With r²SCAN + SOC, we obtain for CeAg2HgCl8 (space group #10) a r2SCAN band gap with spin-orbit coupling of 0.67 eV. Calculations on Ca2FePt3Ge4 (space group #115) with r2SCAN yield a resistivity–mean free path product along the worst axis of 57.2 ×10⁻¹⁶ Ω m². Calculations on MgAl2SnO6 (space group #146) with r2SCAN yield a pressure derivative of the band gap of 25.1 meV/GPa, a calculated V(dE_g/dV) of -5.07 eV, a calculated V(∂E_g^dir/∂V) of -5.26 eV and a bulk modulus of 202 GPa. Calculations on Hf2NiZn (space group #123) with r2SCAN yield a DOS(E_F) of 0.68 per eV per atom. Calculations on NaRaTiNbO6 (space group #216) with r2SCAN yield a mean Bader atomic volume of sodium of 9.1 Å³, a mean Bader atomic volume of radium of 22.0 Å³, a mean Bader atomic volume of titanium of 7.0 Å³, a mean Bader atomic volume of niobium of 9.0 Å³ and a mean Bader atomic volume of oxygen of 13.5 Å³. Calculations on TaAl4 (space group #87) with r2SCAN yield a number of electrons in occupied 5d states per Ta atom of 4.5, a centroid of the occupied Ta 5d PDOS (E_F = 0) of -2.13 eV, a number of electrons in occupied 3p states per Al atom of 2.1 and a centroid of the occupied Al 3p PDOS (E_F = 0) of -4.02 eV. With r²SCAN+rVV10, we obtain for Ba5As4 (space group #64) a calculated smallest direct gap of 1.12 eV. With r2SCAN, we obtain for Rb2Pd3S4 (space group Fddd) a m_e* along b of 0.91 m_0, an electron mass parallel to the c-axis of 1.3 m_0 and an electron effective mass along a of 1.7 m_0.